Pt8La3Ca (R3m), Vac_Pt⁰ (site 2 of 4), supercell size: 48 atoms by DFT-r2SCAN -> mean outward relaxation of the nearest neighbours around the defect -0.039 Å, largest displacement magnitude among host-lattice atoms 0.050 Å
ordered K1.5Na0.5SO4 (P-3m1), Vac_S⁰, supercell size: 28 atoms by DFT-PBEsol -> mean outward relaxation of the nearest neighbours around the defect -0.211 Å, largest displacement magnitude among host-lattice atoms 0.365 Å
MgSc5Pt4 (P4/mmm), neutral Sc vacancy (site 2 of 3), 40-atom cell by DFT-r2SCAN (remark: doubtful: a label or description may not fit the structure that was computed) -> mean outward relaxation of the nearest neighbours around the defect -0.199 Å
laurionite-type BaHOCl, Vac_Cl⁰, supercell size: 32 atoms by DFT-r2SCAN -> mean outward relaxation of the nearest neighbours around the defect -0.090 Å, largest displacement magnitude among host-lattice atoms 0.093 Å
PtIr5Hf2 (Pbam), Vac_Ir⁰ (site 1 of 3), supercell size: 32 atoms by DFT-r2SCAN -> mean outward relaxation of the nearest neighbours around the defect -0.018 Å, largest displacement magnitude among host-lattice atoms 0.080 Å
MnGa2S2Se2 (P1), neutral Se-on-S antisite (site 1 of 2), 35-atom cell by DFT-HSE06 -> mean outward relaxation of the nearest neighbours around the defect 0.061 Å, largest displacement magnitude among host-lattice atoms 0.098 Å
Al3Ga2In2N7 (R3m), Vac_N⁰ (site 4 of 7), supercell size: 42 atoms by DFT-r2SCAN -> mean outward relaxation of the nearest neighbours around the defect -0.058 Å, largest displacement magnitude among host-lattice atoms 0.209 Å
InBiNa2Se4 (P2/m), Na_In⁰, supercell size: 32 atoms by DFT-r2SCAN -> mean outward relaxation of the nearest neighbours around the defect 0.188 Å, largest displacement magnitude among host-lattice atoms 0.203 Å
Ag2MgGeTe4 (I-42m), Ge_Mg⁰, supercell size: 32 atoms by DFT-r2SCAN -> mean outward relaxation of the nearest neighbours around the defect -0.005 Å, largest displacement magnitude among host-lattice atoms 0.018 Å
YScSe2 (P-3m1), neutral Sc-on-Se antisite, 36-atom cell by DFT-r2SCAN -> mean outward relaxation of the nearest neighbours around the defect 0.110 Å, largest displacement magnitude among host-lattice atoms 0.181 Å
KCsS (P4/nmm), Vac_Cs⁰, supercell size: 24 atoms by DFT-r2SCAN -> mean outward relaxation of the nearest neighbours around the defect -0.054 Å, largest displacement magnitude among host-lattice atoms 0.194 Å
Al5GaPAs5 (Pmm2), Vac_As⁰ (site 2 of 5), supercell size: 24 atoms by DFT-r2SCAN -> mean outward relaxation of the nearest neighbours around the defect -0.154 Å, largest displacement magnitude among host-lattice atoms 0.976 Å
Ga6P4AsSb (P3m1), Vac_P⁰ (site 4 of 4), supercell size: 36 atoms by DFT-r2SCAN -> mean outward relaxation of the nearest neighbours around the defect -0.199 Å, largest displacement magnitude among host-lattice atoms 0.418 Å
Cu8Au3 (C2/m), Vac_Au⁰ (next to 12 Cu), supercell size: 33 atoms by DFT-r2SCAN -> mean outward relaxation of the nearest neighbours around the defect -0.075 Å, largest displacement magnitude among host-lattice atoms 0.110 Å
ordered Ga0.25Al0.75P (Pmm2), Al_Ga⁰, biaxially strained by -0.75% in the (100) plane ({110} in cubic notation), cell of 32 atoms by DFT-PBEsol -> mean outward relaxation of the nearest neighbours around the defect 0.005 Å, largest displacement magnitude among host-lattice atoms 0.006 Å
BeNa2GeAs2 (P3m1), Vac_As⁰ (next to 3 Ge), supercell size: 54 atoms by DFT-r2SCAN -> mean outward relaxation of the nearest neighbours around the defect -0.155 Å, largest displacement magnitude among host-lattice atoms 0.155 Å
SnCdO2 (Pm), Vac_O⁰ (site 2 of 6), supercell size: 24 atoms by r2SCAN+rVV10 -> mean outward relaxation of the nearest neighbours around the defect -0.121 Å, largest displacement magnitude among host-lattice atoms 0.344 Å
USbTe (P4/nmm), Vac_U⁰, supercell size: 24 atoms by DFT-PBEsol -> mean outward relaxation of the nearest neighbours around the defect -0.025 Å, largest displacement magnitude among host-lattice atoms 0.046 Å
In3PAsSb (P-4m2), P_As⁰, supercell size: 24 atoms by DFT-r2SCAN -> mean outward relaxation of the nearest neighbours around the defect -0.059 Å, largest displacement magnitude among host-lattice atoms 0.067 Å
Mg7Au2In (I4/mmm), neutral Mg vacancy (2-fold site), 50-atom cell by DFT-r2SCAN (remark: doubtful: a label or description may not fit the structure that was computed) -> mean outward relaxation of the nearest neighbours around the defect 0.036 Å, largest displacement magnitude among host-lattice atoms 0.192 Å
Cu4Ni3 (I4/mmm), Ni_Cu⁰ (site 1 of 2), supercell size: 35 atoms by DFT-r2SCAN -> mean outward relaxation of the nearest neighbours around the defect -0.012 Å, largest displacement magnitude among host-lattice atoms 0.016 Å
HfSSe (P3m1), neutral Hf vacancy (site 5 of 5), 45-atom cell by r2SCAN+D3(BJ) -> mean outward relaxation of the nearest neighbours around the defect -0.217 Å, largest displacement magnitude among host-lattice atoms 0.871 Å
Sn4CuAu3 (P-3m1), Vac_Au⁰ (site 3 of 4), supercell size: 48 atoms by DFT-r2SCAN -> mean outward relaxation of the nearest neighbours around the defect -0.121 Å, largest displacement magnitude among host-lattice atoms 0.126 Å
YScCSe (R3m), neutral Sc-on-Y antisite, 64-atom cell by DFT-r2SCAN -> mean outward relaxation of the nearest neighbours around the defect -0.072 Å, largest displacement magnitude among host-lattice atoms 0.077 Å
NpOS (P4/nmm), Vac_O⁰, supercell size: 24 atoms by DFT-PBEsol -> mean outward relaxation of the nearest neighbours around the defect 0.121 Å, largest displacement magnitude among host-lattice atoms 0.162 Å
ScFe4Si2 (P42/mnm), neutral Fe-on-Si antisite, 28-atom cell by DFT-PBEsol -> mean outward relaxation of the nearest neighbours around the defect -0.026 Å, largest displacement magnitude among host-lattice atoms 0.072 Å
In4Pd2Rh (I4/mmm), Vac_In⁰, supercell size: 28 atoms by DFT-r2SCAN -> mean outward relaxation of the nearest neighbours around the defect 0.070 Å, largest displacement magnitude among host-lattice atoms 0.165 Å
AgNi4Zr (F-43m), Vac_Zr⁰, supercell size: 24 atoms by DFT-r2SCAN -> mean outward relaxation of the nearest neighbours around the defect -0.021 Å, largest displacement magnitude among host-lattice atoms 0.136 Å
ordered In0.25Ga0.5Al0.25Se (P3m1), Ga_In⁰ (next to 1 Ga and 3 Se), supercell size: 48 atoms by r2SCAN+D3(BJ) -> mean outward relaxation of the nearest neighbours around the defect -0.149 Å, largest displacement magnitude among host-lattice atoms 0.176 Å
Ni8CoFe3 (Cmmm), Vac_Fe⁰ (next to 1 Co and 11 Ni), supercell size: 24 atoms by DFT-r2SCAN -> mean outward relaxation of the nearest neighbours around the defect -0.028 Å, largest displacement magnitude among host-lattice atoms 0.097 Å
Co2Ru7Mo (Cm), Vac_Ru⁰ (site 7 of 7), supercell size: 30 atoms by DFT-r2SCAN -> mean outward relaxation of the nearest neighbours around the defect -0.025 Å, largest displacement magnitude among host-lattice atoms 0.109 Å
GaIn2P2As (Pm), Vac_In⁰ (site 2 of 4), supercell size: 24 atoms by DFT-r2SCAN -> mean outward relaxation of the nearest neighbours around the defect -0.124 Å, largest displacement magnitude among host-lattice atoms 0.237 Å